DFT results

We ran PBEsol, from the optical spectrum on tetragonal scandium titanium nitride Sc4TiN5 (I4/m) (wavelength: 555, thickness: 200) and found that its plasma energy of the free electrons is 4.16 eV.